compound  system  theory  remark  result
α-cristobalite SiO2(101) with 4.9 single silanols per nm²  band of the Si-O stretch of OH bonded to Si (mixed with the bend of OH bonded to Si; one mode per cell) at the reacting site after the step O-HfCl3* + H2O → O-HfCl2(OH)* + HCl (earlier: HfCl4 binds at O-H and loses Cl as HCl), 1.6 nm² cell  DFT (PBEsol)  the product may have lower forms  mean length of the stretching bonds 1.620 Å
clean Si(100)-p(2×2) with buckled dimers  band of the Si-N stretch of N bonded to two C, Hf and Si (mixed with the skeletal bend at N bonded to two C, Hf and Si; one mode per cell) at the reacting site after the step Hf(NEtMe)4 → Hf(NEtMe)3* + NEtMe*, 1.2 nm² cell  r2SCAN+rVV10  the product may have lower forms  mean length of the stretching bonds 1.867 Å; Cartesian force constant between the bond's two atoms (along the bond) 8.6 eV/Å²; share of the named motion in the band 36 %